First-principles data

Formula & Symmetry & Theory & Remark & Highest-frequency Γ mode without LO–TO splitting [cm^-1] \\
\hline
MgCd2Se2Te & Cmc21 & DFT (r2SCAN) & without LO-TO splitting & 286 \\
Ag2BaPt3 & No. 191 & DFT-PBEsol & without LO-TO splitting & 214 \\